First-principles data

The complex formed by a Mg atom occupying a Hf lattice site and an O-site vacancy in monoclinic hafnium oxide (charge -2, on the O site with 4 Hf at 2.14 to 2.25 Å, atom: O with 2 Hf at 1.99 to 2.07 Å and 1 Mg at 2.02 Å, 2.0 Å from the defect) was studied in DFT-r2SCAN (remark: the vacancy's electrons may be shared out unevenly), where its ground-state Bader charge of O equals -1.32 e and its Δq_Bader(O) relative to the pristine bulk equals -0.03 e. Within LAK on r2SCAN geometries, an O atom (neighbours Ga at 1.86 Å (which has 3 O), Zn at 1.94 Å (4 O), Zn at 1.95 Å (4 O); 3.47 Å from the defect) at an O vacancy holding one H (charge 0; as H on metal; the missing O was bonded to 1 Ga and 2 Zn; nearest metals Zn at 1.4 Å, Zn at 2.0 Å, Ga at 2.6 Å, Ga at 3.2 Å and Zn at 3.5 Å) in amorphous Ga-Zn oxide (Ga:Zn = 1:2) (remark: a learned potential made the glass; this form is never the stable one in HSE06) is found to have a s-channel spin population in the atom's projector augmented-wave sphere of 0.006 electrons and a p-orbital spin population in the atom's PAW sphere of 0.079 electrons. A neutral Bi atom on P's site in H-covered InP(001)-2×2 (one H on each dimer, 1.39 nm² cell) was studied in ωB97M-V//r2SCAN+rVV10 (remark: r2SCAN+rVV10 missed its lab check), where its segregation energy from the ninth atomic layer to the top atomic layer (a covered site) (negative if favourable) equals 0.00 eV, its segregation energy from the ninth atomic layer to the top atomic layer (a threefold site next to one anion) (negative if favourable) equals -1.14 eV, its segregation energy from the ninth atomic layer to the third atomic layer (negative if favourable) equals -0.64 eV, its segregation energy from the ninth atomic layer to the fifth atomic layer (negative if favourable) equals -0.05 eV and its segregation energy from the ninth atomic layer to the seventh atomic layer (negative if favourable) equals -0.14 eV. The reaction CH3* → CH2* + H* (decomposition of an adsorbed fragment; the group's H moves to a surface C atom that is bonded to its site) at two bonded surface atoms (Si-CH3 and bare C) on 4H-SiC (11-20) surface with the remaining sites H-covered (1.07 nm² cell) was studied in transition-state theory on ωB97M-V//r2SCAN+rVV10 with a CCSD(T) cluster correction (remark: r2SCAN+rVV10 missed its lab check on barriers), where its log10 of k in 1/s for the activated step at a temperature of 1100 °C equals 6.3, its log10 of k in 1/s for the activated step at a temperature of 1350 °C equals 7.4 and its log10 of k in 1/s for the activated step at a temperature of 1600 °C equals 8.1. Within HISS + transition-state theory with r2SCAN prefactors, V_O in amorphous In-Ga-Zn-O (In:Ga:Zn = 2:3:1 at. ratio) (174-atom sample no. 1) (remark: a learned potential made the glass; not checked against measurements) is found to have an activation energy of diffusion for the defect in the +2 charge state, 100–400 °C of 1.63 eV and a log10 of the diffusion pre-exponential factor D_0 in cm²/s, charge state +2, 100 to 400 °C of -0.8. Within LAK with a full core hole on r2SCAN geometries, an O atom (neighbours Zn at 2.00 Å (which has 4 O), In at 2.09 Å (5 O), In at 2.20 Å (5 O), In at 2.45 Å (6 O); 2.23 Å from the defect) at an O vacancy (charge +2; the missing O was bonded to 2 In, 1 Ga and 1 Zn; nearest metals Zn at 2.0 Å, In at 2.3 Å, In at 2.4 Å, Ga at 2.5 Å and Ga at 2.7 Å) in amorphous phase of In-Ga-Zn-O with 4:2:3 cation stoichiometry (1 eV broadening, energy scale calibrated to ZnO's measured peak) (remark: not checked against measurements; a learned potential made the glass) is found to have a cross section at the 1st of 3 maxima in the O K-edge NEXAFS spectrum of 1.01 Mb, a σ_peak (O K-edge, 2nd of 3 peaks) of 0.75 Mb and an O K-edge XANES peak cross-section (peak 3 of 3) of 0.36 Mb. Within transition-state theory on rev-vdW-DF2//r2SCAN+rVV10, isopropoxodimethylaluminium adsorbed on a full inhibitor layer of acetic acid (bound by AcOH → C2H3O2* + ½ H2; 7.6 per nm²) on bare Ru(0001) (1.57 nm² cell, gas at 10 Pa) (remark: not checked against measurements; the inhibitors move aside, over an unknown barrier; with estimated vibrations) is found to have a log10 θ_eq of the intact molecule at 250 °C, neglecting reactions of -7.3. The reaction [C6H5N]H* + MoO2Cl2 → [C6H5N]MoO2Cl* + HCl at a full inhibitor layer of aniline (bound by aniline → C6H6N* + H*; 1.4 per nm²) on dehydrated a-SiO2 (1.4 free OH nm⁻², strained and exposed Si) (1.45 nm² cell, gas at 10 Pa) was studied in transition-state theory on r2SCAN+rVV10 (remark: not checked against measurements; one patch of a glass that a learned potential made; the slab has a lower form; with estimated vibrations), where its log10 of net reaction events per site per second at 250 °C, disregarding competing reactions equals -6.3, its log10 of net reaction events per site per second at 400 °C, disregarding competing reactions equals -5.2 and its log10 of net reaction events per site per second at 550 °C, disregarding competing reactions equals -4.4. Within rev-vdW-DF2, CH3C(CH2)(CH3)N adsorbed on N-terminated ε-TaN(10-11) is found to have a net adsorbate charge (Bader partitioning of the electron density) of -1.46 e, a ΔΦ upon adsorption (1 adsorbate per 1.12 nm²) of -0.10 eV and a top harmonic vibrational frequency of the adsorbed species of 3029 cm-1. The reaction SiH4(g) → SiH3* + H* (dissociative adsorption) at the two atoms of one dimer (bare Si and bare Si) on clean Si(001)-(2×1) with one subsurface Ge atom just below the reaction site (2.36 nm² cell) was studied in transition-state theory on r2SCAN+rVV10 (remark: this method missed its lab check on barriers), where its log10 of the reaction rate per free site in s⁻¹ from the gas at 1 Torr and 400 °C equals 3.8, its log10 of the reaction rate per free site in s⁻¹ from the gas at 1 Torr and 600 °C equals 3.6, its log10 of the reaction rate per free site in s⁻¹ from the gas at 1 Torr and 800 °C equals 3.6, its log10 of the reaction rate per free site in s⁻¹ from the gas at 1 Torr and 1000 °C equals 3.6, its log10 of the rate coefficient in s⁻¹ for crossing the barrier out of the adsorbed state at 400 °C equals 10.4 and its log10 of the rate coefficient in s⁻¹ for crossing the barrier out of the adsorbed state at 600 °C equals 10.8. wurtzite Al0.67Sc0.33N with Lu on 4.17% of the cation sites (stress-free, one quasi-random Al30Sc16Lu2N48 cell) was studied in r2SCAN+rVV10, where its density ρ equals 3.767 g/cm³, its effective frequency of polar phonons polarised perpendicular to c equals 604 cm-1 and its effective IR-active phonon frequency for E ∥ c equals 478 cm-1. the second transition state in the aqueous cleavage of the B-O bond of B(OH)2-OSi(OH)3 (a cluster model of borosilicate glass) by H2F3⁻ (3 further explicit waters, etchant at 1 mol/L, associative path; at this point: H transfer) was studied in B3LYP-D4/C-PCM, where its d(B–O) for the bond to the leaving group equals 1.570 Å and its abs(ν_imag) equals 557 cm-1. H_i near the SiO2/4H-SiC interface on the polar c-plane faces (1.1 Å into the amorphous SiO2 from interface 2, the C face, (000-1), of 4H-SiC against SiO2, bonded to 1 O at charge +1, bonded to 1 O at charge -1) was studied in TASK (remark: one site in one model; shallow levels aren't counted; probably a metastable form; the H stays a proton, with its electrons on the stack's own atoms; its depth differs with its charge), where its stable charge state at the VBM of 4H-SiC equals 1 e and its thermodynamically stable charge state with the Fermi level at the 4H-SiC CBM equals -1 e. the decomposition of surface-bound CHCHCH to surface-bound CHCHC and hydrogen adatom on Rh(211) was studied in rev-vdW-DF2, where its d_TS(C-H), breaking bond equals 1.43 Å, its ν‡ (magnitude of the imaginary frequency, fixed slab) equals 492 cm-1, its total net Bader charge of the adsorbed species in the TS geometry equals -0.45 e and its ZPE correction to E_a,fwd equals -0.15 eV. Within scalar-relativistic Hartree-Fock, an isolated system of one neutral fluorine atom and one neutral krypton atom (lowest electronic state found, relative to the separate atoms) (remark: not checked against measurements) is found to have an interaction energy ΔE_int at 1 Å of 50.35 eV, an interaction energy ΔE_int at 1.1 Å of 31.53 eV, an interaction energy ΔE_int at 1.2 Å of 20.51 eV, an interaction energy ΔE_int at 1.3 Å of 13.85 eV, an interaction energy ΔE_int at 1.4 Å of 9.657 eV and an interaction energy ΔE_int at 1.5 Å of 6.888 eV. Within DFT-r2SCAN, an O atom (bonded to 3 In; 3.64 Å from the defect) at an O vacancy (charge 0; the missing O was bonded to 4 In; nearest metals In at 2.0 Å, In at 2.0 Å, In at 2.5 Å, In at 3.0 Å and Zn at 3.4 Å) in amorphous In-Ga-Zn oxide (In:Ga:Zn = 10:1:1) (remark: such values missed their lab check; a learned potential made the glass; it may ionize in a larger cell) is found to have a C_Q(¹⁷O) of 4.80 MHz and an EFG tensor asymmetry of 0.28. (001)-oriented polar orthorhombic Hf0.5Zr0.5O2 (space group Pca2_1) between short-circuited (110)-oriented platinum electrodes (8 cation planes thick, ordered alloy, fcc Pt strained to fit the film, abrupt single-domain model, polarization counted from cubic fluorite) was studied in PBEsol on r2SCAN+rVV10 geometries (remark: not checked against measurements; the electrode is strained by up to 5.7%; an electrode reconstructed), where its E_z in the film (+z along the out-of-plane polarization) equals 2.6 MV/cm. Within transition-state theory on r2SCAN+rVV10, the reaction [C4H9S]* + Mo(C6H6)2 → [C4H9S]Mo(C6H6)* + C6H6 at a full inhibitor layer of butanethiol (bound by BuSH → C4H9S* + ½ H2; 5.6 per nm²) on TiN(100) (clean surface) (1.78 nm² cell, gas at 10 Pa) (remark: not checked against measurements; a structure isn't fully relaxed; from a constrained structure, not a true saddle; its electronic state is in doubt; the final products' energy is unknown; the reference layer relaxed to a lower form; with estimated vibrations) is found to have a log10 of net reaction events per site per second at 150 °C, disregarding competing reactions of -62.3, a log10 of net reaction events per site per second at 250 °C, disregarding competing reactions of -50.4 and a log10 of net reaction events per site per second at 350 °C, disregarding competing reactions of -42.2. anatase-type TiO2 with Si occupying 1 of the Ti sites in 8 formula units ((001) film at +2% biaxial strain, space group P-42m, the ideal anatase cell's axes a ≤ b) was studied in DFT (LDA) (remark: not checked against measurements), where its unit cell parameter a equals 3.775 Å, its cell parameter along the b axis equals 3.775 Å, its lattice parameter c equals 9.162 Å and its cell volume per formula unit equals 32.64 Å3. An O atom (neighbours Zn at 1.89 Å (which has 4 O), Zn at 1.96 Å (4 O), In at 2.09 Å (5 O), Zn at 2.19 Å (5 O); 2.5 Å from the defect) at an O vacancy (charge +2; the missing O was bonded to 3 In and 1 Zn; nearest metals In at 2.1 Å, In at 2.4 Å, Zn at 2.5 Å, In at 2.8 Å and Zn at 3.1 Å) in amorphous phase of In-Ga-Zn-O with 2:1:1 cation stoichiometry (1 eV broadening, energy scale calibrated to ZnO's measured peak) was studied in r2SCAN with a full core hole (remark: such values missed their lab check; a learned potential made the glass; includes a lasting rearrangement of the glass), where its location of the 5th of 5 maxima in the O K-edge absorption cross-section equals 547.2 eV. Al0.83Sc0.17N (wurtzite, compensated vacancies, cation sites 2.08% vacant, N sites 2.08% vacant) (stress-free, one quasi-random Al39Sc8N47 cell) was studied in DFT-PBEsol (remark: the same calculation in r2SCAN+rVV10 missed its lab check), where its ε_∞ perpendicular to c equals 5.12 and its ε_∞ parallel to c equals 5.37. ring-C6 adsorbed on Al/Ir-terminated IrAl(110) (ring-C6: a ring of bare carbon atoms) was studied in optB88-vdW//rev-vdW-DF2 (remark: the same calculation in rev-vdW-DF2 missed its lab check), where its formation energy w.r.t. CH4(g) + H2(g) equals 12.36 eV. An O atom (bonded to 4 Al at 1.78 to 2.13 Å; 3.1 Å into the amorphous Al2O3 from the interface) in a stack of ZnO(11-20) with an amorphous Al2O3 overlayer was studied in DFT-HSE06 (remark: one small model of the interface), where its IAO-derived net atomic charge q(O) in the ground state equals -0.88 e. An ordered monolayer of the thiol C4H10S (R-SH → RS* + H*, R = butyl, H* on a surface anion) on bare monoclinic WO3(001) substrate (1.84 molecules per nm², 1 per cell) was studied in rev-vdW-DF2 (remark: this kind of calculation missed its lab check; such tilts were far too large; protons moved, so the layer isn't quite the equation's product), where its chain tilt angle from the surface normal equals 80 °.